Computed values

## orthorhombic MgB2C2 (Cmce), conduction electrons
r²SCAN with spin–orbit coupling results
remark: The undoped crystal's own electrons and holes change the coefficient by 10 μV/K or more up to 10¹⁸ per cm³ at 900 K, and the second set's often at heavier doping and lower temperature too. Those values hang on the gap, and on giving electrons and holes the same relaxation time. r2SCAN usually makes a gap too narrow. HSE06 gives these bands a gap of 1.85 eV
Seebeck coefficient at 300 K and a carrier concentration of 1e+18 cm⁻³: -542 uV/K
Seebeck coefficient at 300 K and a carrier concentration of 1e+19 cm⁻³: -345 uV/K
Seebeck coefficient at 300 K and a carrier concentration of 1e+20 cm⁻³: -165 uV/K
Seebeck coefficient at 300 K and a carrier concentration of 1e+21 cm⁻³: -77 uV/K